First-principles data

1. gaseous CuCp(py), name: (cyclopentadienyl)(pyridine)copper: ωB97X-D3(BJ) distance from the Cu centre to the nearest ligand C atom 2.222 Å, maximum centre-to-ligand Cu–C distance 2.239 Å, Cu–N distance 1.933 Å, ∠Cp–Cu–N 178 deg
2. gaseous CuH(vtms)⁺, doublet, rearranged, cation of: hydrido(vinyltrimethylsilane)copper: ωB97X-D3(BJ) minimum Cu-C distance 1.990 Å